Calculated properties

| formula | symmetry | method | remark | result |
|---|---|---|---|---|
| Sc2BiSbO8 | Immm | MACE-MPA-0 (machine-learned potential) | - | compression modulus 162 GPa |
| YGe2 | P21/m | DFT (PBEsol) | doubtful | electronic density of states near the Fermi level (within about 0.4 eV) 0.417 states/eV per atom |